Simulation summary

## trigonal barium nickel iridium oxide BaNi3Ir2O12 [P-3, trigonal]
r²SCAN results
bulk elastic modulus: 128 GPa

## NiP2Se7 [P-1]
r2SCAN+rVV10 results
ΔH_f: -0.11 eV atom⁻¹

## triclinic BaCu3PSe5 [P1, triclinic]
r²SCAN results
cell volume per atom: 24.1 Å3/atom

## trigonal Li2Mn3SiO6 [P31m, trigonal]
r2SCAN+U results
cell volume per atom: 11.8 Å3/atom

## orthorhombic intermetallic Ti2Zn3Sn [Cmmm, orthorhombic]
r²SCAN results
remark: the magnetic order is undecided
largest local moment: 0.34 μ_B
saturation magnetic polarisation J_s: 0.00 T
Fermi-level spin polarization magnitude: 0.00 %
energetic preference for ferromagnetism over the lowest-lying alternative ordering: -2 meV per magnetic atom

## ScTi2N [Cmmm]
isotropic Eliashberg theory in r2SCAN results
T_c obtained from the isotropic Eliashberg equations with the r²SCAN functional: 0.5 K

## orthorhombic CaGeO4 [P2_12_12_1, orthorhombic]
r²SCAN results
remark: the magnetic order is undecided
largest local moment: 0.33 μ_B
saturation magnetic polarisation J_s: 0.00 T
energetic preference for ferromagnetism over the lowest-lying alternative ordering: 0.0 meV per magnetic atom

## monoclinic Ca4Ni3CoSi8O24 [P2, monoclinic]
r2SCAN+U results
net magnetic moment μ: 0.03 Bohr magnetons per atom